Formula; Symmetry; System; Theory; Nearest-neighbour K–N distance, charge state -2 [Å]; K displacement from the ideal lattice site, charge state -2 [Å]; Nearest-neighbour K–N distance, charge state -4 [Å]; K displacement from the ideal lattice site, charge state -4 [Å]
Ta₃N₅ (tantalum(V) nitride); No. 63; K dopant on a Ta site, Wyckoff position 8f, coordinated by 6 N at 2.09 Å on average; DD-RSH-CAM; 2.40; 0.75; 2.25; 0.26